Li2HgBi (I4/mmm, no. 139)
functional: G₀W₀@r2SCAN
G0W0 band narrowing at the Fermi level (r2SCAN starting point): 0.00 %
width of the occupied bands in r²SCAN-based single-shot GW: 6.22 eV
Fermi-level renormalisation factor Z from single-shot GW on r²SCAN: 0.743